With DFT-r2SCAN, we obtain for a (201)-oriented V3O5B surface (P21212) (remark: on (201), next to V) a r2SCAN energy of H2 fragments coadsorbed on neighboring sites of -1.75 eV.
Calculations on a (001)-oriented GaTa13CsTe4 surface (Pmmm) with DFT-r2SCAN (remark: on (001), next to Cs and Ta) yield a r2SCAN energy of H2 fragments coadsorbed on neighboring sites of 1.58 eV.
With DFT-r2SCAN, we obtain for a (010)-oriented NiYSi3 surface (Cmmm) (remark: on (010), next to Si) a r2SCAN energy of H2 fragments coadsorbed on neighboring sites of -1.53 eV.
With DFT-r2SCAN, we obtain for a (10-110)-oriented InTh5As4 surface (R-3m) (remark: on (1 0 −1 10), next to In and Th) a r2SCAN energy of H2 fragments coadsorbed on neighboring sites of -0.96 eV.
Calculations on a (0001)-oriented Hf4TlC2Bi3 surface (P-3m1) with DFT-r2SCAN (remark: on (0001), next to Bi and Tl) yield a r2SCAN energy of H2 fragments coadsorbed on neighboring sites of 1.68 eV.
Calculations on a (01-14)-oriented PtY6Te5 surface (P-3m1) with DFT-r2SCAN (remark: on (01−14), next to Pt and Y) yield a r2SCAN energy of H2 fragments coadsorbed on neighboring sites of -0.89 eV.
Calculations on a (0001)-oriented Cu5Ni7 surface (P63) with DFT-r2SCAN (remark: on the NiCu2 side of (0001), next to Cu and Ni) yield a r2SCAN energy of H2 fragments coadsorbed on neighboring sites of -0.97 eV.
Calculations on the (001) surface of NaTi2W4Bi2 (I4/mmm) with DFT-r2SCAN (remark: on (001), next to Na) yield a r2SCAN energy of H2 fragments coadsorbed on neighboring sites of 1.18 eV.